Simulation summary

Within r2SCAN, orthorhombic titanium germanide (Ti3Ge) (#63) is found to have a current spin polarization P (majority minus minority) of 0.00 %, a minimum plasma frequency over all directions of 1.65 eV, a ħω_p (largest principal component) of 1.87 eV, a ρ_0λ of 34.9 10⁻¹⁶ Ω m², a best-axis resistivity scaling figure of merit ρ_0 × λ of 31.4 10⁻¹⁶ Ω m² and a ρ_0λ along the worst transport axis of 41.3 10⁻¹⁶ Ω m².
Within r2SCAN, monoclinic hafnium cobalt oxide (Hf6Co2O) (#12) is found to have a shear modulus of 70 GPa and a Young's modulus of 180 GPa.
Fe2Ga3N5 (I-4m2) (temperature: 300) was studied in r2SCAN (remark: without scattering by spins), where its largest eigenvalue of κ_lat (r2SCAN, phonon BTE, T = 300 K) equals 114.71 W/(m K), its r2SCAN-BTE orientationally averaged lattice thermal conductivity at 300 K in the isotopically pure limit equals 115.50 W/(m K), its phononic thermal conductivity κ_ph parallel to the crystallographic a axis at 300 K from the BTE at the r2SCAN level equals 114.71 W/(m K), its lattice thermal conductivity along the b axis at 300 K (BTE, r2SCAN) equals 114.71 W/(m K) and its r2SCAN BTE lattice thermal conductivity along c at 300 K equals 82.70 W/(m K).
Within r2SCAN, orthorhombic neodymium bismuth oxide (Nd14Bi6O15) (#38) is found to have a reflectance contrast between polarisations at 633 nm of 44 points and an a* − b* of 42.